Calculated properties

Within DFT-HSE06, CsCdPdF5 in Imma is found to have a computed Eg of 3.08 eV. Within DFT-HSE06, KCeIn2Br6 in R3 is found to have a computed Eg of 3.93 eV. Within r2SCAN+rVV10, trigonal PuYNaBr₆ in P3̄1c is found to have a computed Eg of 0.43 eV. Within DFT-HSE06, monoclinic ErSm₂K₃O₆ in C2/m (remark: 4f levels left out) is found to have a computed Eg of 5.36 eV. trigonal Cr₂CaCs₃Br₉ in P3̄m1 was studied in r2SCAN+U+rVV10, where its computed Eg equals 0.00 eV. Within r2SCAN+U, monoclinic NiZn₂AsO₆ in C2/c is found to have a computed Eg of 1.09 eV. hexagonal PdAcAs in P6₃/mmc was studied in DFT-r2SCAN, where its computed Eg equals 0.00 eV. hexagonal NbRhBa₂O₆ in P6₃/mmc was studied in DFT-HSE06, where its computed Eg equals 3.02 eV.